Computed values

| crystal | space group | method | formation energy from the elements [eV atom⁻¹] |
|---|---|---|---|
| TaBiPb₂O₆ | No. 123 | GGA-PBEsol | -1.56 |